compound & space group & theory & C$_{44}$ [GPa] & C$_{55}$ [GPa] & C$_{66}$ [GPa] \\
\hline
Ba$_2$GeTe$_4$ & Ama2 & r2SCAN+rVV10 & 12.5 & 12.1 & 11.4 \\